Computed values

Q: What does r2SCAN give for Pt6TiSi2 (P-6)?
A: The density of states within about 0.2 eV of the Fermi level is 0.208 states/eV per atom.

Q: What does PBEsol give for FeCoB (Fmmm)?
A: The density of states within about 0.2 eV of the Fermi level is 0.828 states/eV per atom, the spin polarisation near the Fermi level is -19.90 % and the largest spin moment on one atom is 1.769 μB.

Task: estimate the PBEsol result for MnNi2Zn (Pmmm) (+1.5% shear strain between [010] and [100]).
Answer: magnetic moment 1.09 μB/atom

Task: estimate the PBE0@PBE result for PbZnSSe (P3m1) (-0.75% uniaxial strain along [1-100]) (remark: doubtful: the step to a band edge, which was taken from another method's bands, may not hold here).
Answer: computed smallest direct gap 1.196 eV

Q: What does r2SCAN give for Ta3Nb3CN2 (P3m1) (-2.25% biaxial strain in the (0001) plane)?
A: The density of states within about 0.2 eV of the Fermi level is 0.391 states/eV per atom.

Task: estimate the PBEsol result for fluorite-type SiO2 (Fm-3m).
Answer: static dielectric constant 35.1
Measurements on SiO2 (phase not stated) find a static permittivity of 4 (298 K).

Q: What does PBE give for Mn2Zn3Ga2 (Pnma)?
A: The largest spin moment on one atom is 2.920 μB.

Task: estimate the PBE+D3(BJ) result for InAlS3 (Cm) (-2% uniaxial strain along [010]).
Answer: computed band gap 0.96 eV

Task: estimate the PBE result for Nb2CN (P4/mmm).
Answer: density of states within about 0.2 eV of the Fermi level 0.431 states/eV per atom, mean Fermi velocity 8.092 10⁵ m/s, shear modulus (Hill average) 177.4 GPa, Young's modulus (Hill average) 445.8 GPa, elastic constant C11 525.9 GPa and elastic constant C12 252.6 GPa

Q: What does LDA give for Zr2TiSnS8 (C2/m) (+2.4% biaxial strain in the (100) plane, other dimensions held)?
A: The energy relative to the unstrained cell is 7.573 meV/atom and the mean in-plane stress, positive in tension is 2.297 GPa.

Task: estimate the mBJ result for LiBiO3 (R-3) (remark: doubtful).
Answer: hole mass (harmonic mean over directions) 3.032 m_e

Q: What does GW (G0W0@PBE) give for diamond cubic Si?
A: The computed band gap is 1.10 eV.
In experiments on it, the band gap is 1.11 eV (diamond, 298 K).